## orthorhombic TaTiO4 (space group Cmm2, #35)
DFT-PBEsol results
bulk modulus K: 228 GPa

## monoclinic SbTeSe (space group C2/m, #12)
r2SCAN+D4 results
mean atomic volume: 30.8 A^3/atom

## monoclinic Nb2HfS9 (space group P2_1/m, #11), NM calculation
vdW-DF-cx results
D(EF): 0.217 per eV per atom

## tetragonal Bi2Ba3O6 (space group I4/mmm, #139)
DFT-r2SCAN results
total magnetic moment per atom: 0.00 Bohr magnetons per atom

## SrNi2Si (space group R-3m), (0001) surface, no spin
DFT-r2SCAN results
work function φ: 2.44 eV

## Mg2GeO4 (space group I-42d), temperature: 300
DFT-r2SCAN results
lattice thermal conductivity κL in the c direction at 300 K from the phonon BTE with the r2SCAN functional: 14.88 W/m-K
r2SCAN-calculated κph/CLTE at T = 300 K: 10.96 MW/m

## monoclinic Zr5HfN8 (space group Cm, #8)
DFT-r2SCAN results
modulus of rigidity (G): 126 GPa
Young's modulus: 322 GPa

## cubic Ir2ZnSe4 (space group Fd-3m, #227), temperature: 300
DFT-r2SCAN results
r2SCAN Boltzmann-transport lattice thermal conductivity κl along the best-conducting direction at 300 K: 17.03 W/m-K
average LTC at 300 K excluding isotope scattering, from r2SCAN Boltzmann transport calculations: 17.37 W/m-K
relative weight of four-phonon processes in the scattering of heat-conducting phonons at 300 K (r2SCAN Boltzmann transport): 4.2 %
phonon mean free path at 50% cumulative lattice thermal conductivity at 300 K (BTE, r2SCAN): 177.9 nm
κL along a at 300 K (BTE, r2SCAN): 17.03 W/m-K
phonon thermal conductivity along b at 300 K from r²SCAN Boltzmann transport calculations: 17.03 W/m-K